Simulation summary

Calculations on I4₁/amd YSi₂ (001)/F-43m CdS (110) with r2SCAN+rVV10 yield a shortest interatomic distance across the interface of 2.54 Å and a dipole-induced potential shift at the interface of -0.190 eV. Calculations on P63/mmc Zr(10-10) on Pnma LaBO3(101) with r2SCAN+rVV10 yield a shortest interatomic distance across the interface of 2.35 Å and a dipole-induced potential shift at the interface of 2.08 eV. With r2SCAN+rVV10, we obtain for Fm-3m Au (100)/Pnma Mg₂SiO₄ (100) a shortest interatomic distance across the interface of 2.54 Å and a dipole-induced potential shift at the interface of 1.08 eV. With r2SCAN+rVV10, we obtain for Cmcm SrSn (010)/P-3m1 Er₂O₂Se (0001) a shortest interatomic distance across the interface of 2.51 Å and a dipole-induced potential shift at the interface of -0.168 eV. Calculations on Pm-3m LuPd(110) on F-43m AlP(110) with r2SCAN+rVV10 yield a shortest interatomic distance across the interface of 2.56 Å and a dipole-induced potential shift at the interface of -1.05 eV. Calculations on P6₃/mmc InSe (0001)/P6₃/mmc SrIn₂P₂ (0001) with r2SCAN+rVV10 yield a shortest interatomic distance across the interface of 3.28 Å and a dipole-induced potential shift at the interface of 0.323 eV. With r2SCAN+rVV10, we obtain for I4₁/amd ZrSiO₄ (100)/P-6c2 BaTiSi₃O₉ (0001) a shortest interatomic distance across the interface of 1.63 Å and a dipole-induced potential shift at the interface of -0.192 eV. With r2SCAN+rVV10, we obtain for Fm-3m BaF₂ (111)/I-42d SiO₂ (110) a shortest interatomic distance across the interface of 1.62 Å. With r2SCAN+rVV10, we obtain for P4/mmm CoPt (001)/P-4m2 AlInP₂ (100) [zincblende (110)], coincidence cell 2 a shortest interatomic distance across the interface of 2.22 Å and a dipole-induced potential shift at the interface of -0.328 eV. With r2SCAN+rVV10, we obtain for Pm-3m CoGa (110)/F-43m BeTe (110) a shortest interatomic distance across the interface of 2.42 Å and a dipole-induced potential shift at the interface of 0.946 eV. With r2SCAN+rVV10, we obtain for Fm-3m ThP (100)/R-3m RbLuO₂ (0001) a shortest interatomic distance across the interface of 3.71 Å and a dipole-induced potential shift at the interface of 1.45 eV. With r2SCAN+rVV10, we obtain for Pm-3m FeNi₃ (100)/Fd-3m MgSc₂S₄ (100) a shortest interatomic distance across the interface of 2.18 Å and a dipole-induced potential shift at the interface of -0.453 eV. Calculations on R-3m PtCoO2(01-12) on F-43m BP(111)B with r2SCAN+rVV10 yield a shortest interatomic distance across the interface of 1.44 Å and a dipole-induced potential shift at the interface of -0.158 eV. Calculations on Pm-3n Nb₃Pt (110)/R-3m LaSb₅O₁₂ (10-14) with r2SCAN+rVV10 yield a shortest interatomic distance across the interface of 1.89 Å. Calculations on Fm-3m Al(111) on R-3m RbLuO2(10-14) with r2SCAN+rVV10 yield a shortest interatomic distance across the interface of 1.81 Å and a dipole-induced potential shift at the interface of 2.91 eV. Calculations on Im-3m Ta(110) on Cmce LaOS(110) with r2SCAN+rVV10 yield a shortest interatomic distance across the interface of 1.99 Å and a dipole-induced potential shift at the interface of 2.82 eV. With r2SCAN+rVV10, we obtain for R-3m SrNiF₆ (10-10)/Cmcm CaPtO₃ (010) a shortest interatomic distance across the interface of 1.85 Å and a dipole-induced potential shift at the interface of 5.76 eV. With r2SCAN+rVV10, we obtain for Fm-3m YN (100)/Fd-3m C (100), coincidence cell 4 a shortest interatomic distance across the interface of 1.29 Å. Calculations on P63/mmc Mg(0001) on P63/mmc SrIn2P2(0001) with r2SCAN+rVV10 yield a shortest interatomic distance across the interface of 2.87 Å and a dipole-induced potential shift at the interface of -0.468 eV. Calculations on Fm-3m Ag (100)/Pm-3m KHgF₃ (100) with r2SCAN+rVV10 yield a shortest interatomic distance across the interface of 2.21 Å and a dipole-induced potential shift at the interface of -1.32 eV. Calculations on Fm-3m HoAs (100)/Fm-3m MgO (100) with r2SCAN+rVV10 yield a shortest interatomic distance across the interface of 2.53 Å and a dipole-induced potential shift at the interface of 1.61 eV. With r2SCAN+rVV10, we obtain for P4/mmm MnPt (001)/Fd-3m Ge (100) a shortest interatomic distance across the interface of 2.53 Å and a dipole-induced potential shift at the interface of 0.558 eV. Calculations on Fd-3m ZrW₂ (110)/R-3c NdAlO₃ (10-14) with r2SCAN+rVV10 yield a shortest interatomic distance across the interface of 1.95 Å and a dipole-induced potential shift at the interface of 0.388 eV. With r2SCAN+rVV10, we obtain for Im-3m Cr (110)/R3m CsGeI₃ (11-20) a shortest interatomic distance across the interface of 2.47 Å and a dipole-induced potential shift at the interface of -0.198 eV.